Calculations on Ru<sub>i</sub> in Ge<sub>4</sub>SeS<sub>3</sub> in P-1, No. 2 (an ordered alloy) with r²SCAN+rVV10 yield a distance from the Ru atom to its nearest neighbour, Ge (charge +2) of 2.33 Å, a distance from the Ru atom to its nearest neighbour, Ge (charge +1) of 2.38 Å, a distance from the Ru atom to its nearest neighbour, S (charge 0) of 2.37 Å, a distance from the Ru atom to its nearest neighbour, S (charge -1) of 2.34 Å and a distance from the Ru atom to its nearest neighbour, S (charge -2) of 2.32 Å.